DFT results

Compound	Space group	System	Functional	Remark	Result
cation-deficient wurtzite Zn0.67Mg0.33O with 2.08% of cation sites vacant to compensate Sc on 4.17% of cation sites	-	0 GPa, one Zn29Mg16Sc2O48 quasirandom supercell, spatially uniform +P to −P switching through P6_3/mmc	r2SCAN	-	spontaneous polarization P_s (half the switched charge along c) 75.3 μC/cm2
SiH2I2/CoSi(100) adsorption system (Co/Si-terminated, 20.5 Co/nm² preadsorbed)	-	surface cell area 1.17 nm²	optB88-vdW//rev-vdW-DF2	the same calculation in rev-vdW-DF2 missed its lab check on clean surfaces; an adsorbed state may be short-lived; it may split as it lands	ΔE_ads (negative for stable adsorption) -1.46 eV
gas-phase proton-transfer reaction SiBr4 + H2O2 → SiBr3OOH + HBr	-	-	ωB97X-D3(BJ)	-	molar reaction entropy Δ_rS at T = 298 K and p = 1 bar 5.3 J/(mol K); change in zero-point energy on reaction -9.8 kJ/mol
amorphous InGaZnO_x (In/Ga/Zn molar ratio 3/2/1)	-	Ga atom (bonded to 4 O at 1.81 to 1.91 Å), non-defective cell, melt-quench realization 8	r2SCAN	such values missed their lab check; a learned potential made the glass	⁷¹Ga quadrupolar coupling constant C_Q 21.5 MHz; asymmetry η_Q of the quadrupole coupling tensor 0.88
triclinic ordered GeSe0.75S0.25	P-1	selenium-site nitrogen, ordered alloy, Wyckoff position 2i, coordinated by 3 Ge at a mean distance of 2.56 Å, growth conditions minimizing its formation energy, μ_N = -1.03 eV and μ_Se = -0.48 eV referenced to the elemental phases	r2SCAN+rVV10 with HSE06 band edges	not checked against measurements	ΔE_f(q = 0) with the Fermi energy at the VBM 2.44 eV; ΔE_f(q = -1) with the Fermi energy at the VBM 2.60 eV; formation energy with the Fermi level at midgap 1.87 eV
amorphous InGaO_x (In/Ga = 1/2)	-	O atom (of a hydroxyl; neighbours Ga at 1.88 Å (which has 4 O), Ga at 1.91 Å (5 O); H at 0.984 Å; 0.98 Å from the defect) at interstitial H (charge +1; as a hydroxyl; nearest metals Ga at 2.6 Å, Ga at 2.6 Å, Ga at 2.7 Å, Ga at 3.1 Å and In at 3.3 Å), 1 eV broadening, energies calibrated against the measured ZnO peak	r2SCAN with a full core hole	not checked against measurements; a learned potential made the glass; includes a lasting rearrangement of the glass	O K-edge XANES peak cross-section (only peak) 1.29 Mb
amorphous In-Zn oxide (In:Zn = 1:2)	-	Zn atom (bonded to 4 O; 2.36 Å from the defect) at an O vacancy holding one H (charge -1; as H on metal; the missing O was bonded to 2 In and 2 Zn; nearest metals Zn at 1.9 Å, In at 2.1 Å, Zn at 2.4 Å, In at 2.5 Å and Zn at 2.9 Å)	HSE06 on r2SCAN geometries	such values missed their lab check; a learned potential made the glass; it may ionize in a larger cell; metals trap two of the electrons, and in HSE06 such forms are almost never as stable as charge +1; includes a lasting rearrangement of the glass	⁶⁷Zn quadrupole coupling constant (C_Q) 40.0 MHz
Si(100)-(2×1), with one H on each dimer atom, after adding 2.5 HCl per nm²	-	one impact of a neutral 25 eV Ar atom, 0 K slab, normal-incidence trajectory whose line lies 0.89 Å from H 0.8 Å under the top and 0.40 Å from Si 2.1 Å under the top	PBEsol molecular dynamics	not checked against measurements; one trajectory, not a mean	maximum depth d_max of Ar below the topmost host atom (negative above it) 1.89 Å; maximum recoil energy of any slab atom 12.37 eV
hydroxylated m-HfO2(-111) termination (per nm²: 2.3 terminal OH, 2.3 μ-OH, 2.3 H2O)	-	surface Hf atom (bonded to 6 O, and to N of the adsorbate; 1.9 Å below the adsorbate-free surface's top heavy atom) beside reacted Hf(NEtMe)4 (turned into C12H33HfN4 (with H from the slab, on Hf and O)), adsorption density 0.76 nm⁻²	HSE06 ΔSCF on r2SCAN+rVV10 geometries	its lab check passed, but had no case like this; other products may be lower; less sure for a transition metal in a compound	Hf 4f7/2 core-level shift with respect to the substrate line 0.11 eV
SiO2(101) (α-cristobalite, 4.9 single silanols/nm²)	-	band of the O-H stretch of hydrogen-bonded OH bonded to Hf and Si (one mode per cell) at the reacting site before the step O-HfCl3* + H → O-HfCl2* + HCl (earlier: HfCl4 binds at O-H and loses Cl as HCl), cell area 1.6 nm²	r2SCAN+rVV10	not checked against measurements	surface-normal component of the infrared intensity per cell 0.2 km/mol
hexagonal GaN	-	complex of gallium-site cadmium and nitrogen-site fluorine, charge state +1, Cs symmetry	PBEsol at r2SCAN's lattice	-	interatomic distance d_F–Ga from the defect F, averaged over 3 adjacent Ga atoms 2.136 Å
Si3N4 (amorphous, surface NH2: 4.3 nm⁻², surface NH: 4.3 nm⁻²)	-	band of the C-H stretch of CH3 bonded to N (the highest in wavenumber of 3 such; 2 modes per cell) at the reacting site after the step N-H* + Hf(NMe2)4 → N-Hf(NMe2)3* + HNMe2, cell area 1.2 nm²	r2SCAN+rVV10	such values missed their lab check in r2SCAN+rVV10; one small patch, and a learned potential made the glass; the product may have lower forms	minimum harmonic wavenumber among the band's modes 3064 cm⁻¹; harmonic vibrational frequency of the band's highest mode 3077 cm⁻¹; band position in the harmonic approximation with the electric vector perpendicular to the surface 3064 cm⁻¹; harmonic frequency for in-plane polarization 3074 cm⁻¹
the first intermediate in the aqueous cleavage of the Si-P bond of Si(OH)3-PH2 (a cluster model of phosphorus-doped silicon) by water	-	3 further explicit waters, in pure water, associative path; at this point: adduct	B3LYP-D4/C-PCM	-	Si–P(leaving group) distance 2.278 Å
SiN(CH3)2* dissociation into N(CH3)2* and Si* on the Si/Ti-terminated Ti5Si3(0001) surface	-	-	optB88-vdW//rev-vdW-DF2	not checked against measurements; the program warned about an electronic state	reaction energy for separately adsorbed reactants and products -0.24 eV
isolated Co adatom on Cu(111) whose top layer contains Ag at a fraction of 1/4	-	-	transition-state theory on r2SCAN+rVV10	not checked against measurements; the added element's arrangement is assumed	per-path rate constant for hopping in the lowest-barrier direction at 25 °C 71000 s⁻¹; per-path rate constant for hopping in the lowest-barrier direction at 100 °C 2.6e+06 s⁻¹; per-path rate constant for hopping in the lowest-barrier direction at 250 °C 1.6e+08 s⁻¹; per-path rate constant for hopping in the lowest-barrier direction at 400 °C 1.5e+09 s⁻¹
reaction TaH(NH2)Cp2* → TaHCp2(NH)* + H* on N-terminated ε-TaN(10-11)	-	-	rev-vdW-DF2	this method puts whole depositions too far uphill; an adsorbate's ring lies on the surface, and has nearly left its metal	reaction energy for separately adsorbed reactants and products -1.56 eV